Computed values

With rev-vdW-DF2, we obtain for CH3CN on the (110) surface of molybdenum a minimum adsorbate–surface C–Mo distance of 2.21 Å, a minimum adsorbate–surface N–Mo distance of 2.03 Å, a C-H bond length of the adsorbed species of 1.10 Å, a C–C bond length in the adsorbate of 1.51 Å and a C-N bond length of the adsorbed species of 1.37 Å.